| compound | space group | theory | remark | result |
|---|---|---|---|---|
| monoclinic BaBe(PO<sub>4</sub>)F | Cc, monoclinic | r2SCAN | signs depend on the cell's orientation | piezoelectric stress coefficient (e31) 0.07 C/m²; piezoelectric stress coefficient (e32) -0.10 C/m²; piezoelectric stress coefficient (e33) 0.24 C/m²; piezoelectric stress coefficient (e35) 0.07 C/m² |
| triclinic NbP<sub>2</sub>Se<sub>6</sub> | P1, triclinic | r²SCAN+rVV10 and HSE06 | signs depend on the cell's orientation | piezoelectric stress coefficient (e31) 0.02 C/m²; piezoelectric stress coefficient (e32) 0.02 C/m²; piezoelectric stress coefficient (e33) 0.00 C/m²; piezoelectric stress coefficient (e34) 0.02 C/m²; piezoelectric stress coefficient (e35) 0.00 C/m²; piezoelectric stress coefficient (e36) -0.06 C/m² |
| V3S5 | P1 | r²SCAN+U and PBEsol+U | signs depend on the cell's orientation | piezoelectric stress coefficient (e31) -0.16 C/m²; piezoelectric stress coefficient (e32) 0.39 C/m²; piezoelectric stress coefficient (e33) 0.44 C/m²; piezoelectric stress coefficient (e34) -0.29 C/m²; piezoelectric stress coefficient (e35) -0.22 C/m²; piezoelectric stress coefficient (e36) -0.26 C/m² |
| rhombohedral Bi<sub>2</sub>MgTiO<sub>6</sub> (bismuth magnesium titanate) | R3, rhombohedral | r2SCAN | signs depend on the cell's orientation | piezoelectric stress coefficient (e11) -0.15 C/m²; piezoelectric stress coefficient (e14) 0.92 C/m²; piezoelectric stress coefficient (e15) 2.97 C/m²; piezoelectric stress coefficient (e22) 1.96 C/m²; piezoelectric stress coefficient (e31) 2.39 C/m²; piezoelectric stress coefficient (e33) 3.13 C/m² |
| monoclinic ordered Bi<sub>2</sub>Te<sub>1.5</sub>Se<sub>1.5</sub> | Cm, monoclinic | r²SCAN+rVV10 and r²SCAN | signs depend on the cell's orientation | piezoelectric stress coefficient (e11) 0.20 C/m²; piezoelectric stress coefficient (e12) 0.08 C/m²; piezoelectric stress coefficient (e13) 0.05 C/m²; piezoelectric stress coefficient (e15) 0.01 C/m²; piezoelectric stress coefficient (e24) -0.10 C/m²; piezoelectric stress coefficient (e26) 0.12 C/m² |
| langasite-type Ba<sub>3</sub>Ga<sub>2</sub>Ge<sub>4</sub>O<sub>14</sub> | - | r2SCAN | signs depend on the cell's orientation | piezoelectric stress coefficient (e11) -0.38 C/m²; piezoelectric stress coefficient (e14) -0.03 C/m² |
| Ge2P2S6 | Pc | r²SCAN+rVV10 and r²SCAN | signs depend on the cell's orientation | piezoelectric stress coefficient (e31) 0.29 C/m²; piezoelectric stress coefficient (e32) -0.16 C/m²; piezoelectric stress coefficient (e33) -0.26 C/m²; piezoelectric stress coefficient (e35) 0.08 C/m² |
| trigonal MnScInF<sub>6</sub> | P312, trigonal | r²SCAN+U and HSE06 | signs depend on the cell's orientation | piezoelectric stress coefficient (e14) -0.05 C/m²; piezoelectric stress coefficient (e22) 0.17 C/m² |